First-principles data

Crystal	Functional	Transition-state Ta–Cl bond length for the bond being broken [Å]	Absolute value of the transition-state imaginary frequency, frozen slab [1/cm]	q_Bader(ads) at the TS [e]	ZPE difference between transition state and initial state [eV]
Cl atom transfer from adsorbed Ta(CH3)3Cl to the Al-terminated Al3Ta(110) surface, leaving Ta(CH3)3*	rev-vdW-DF2	3.53	57	-1.83	-0.03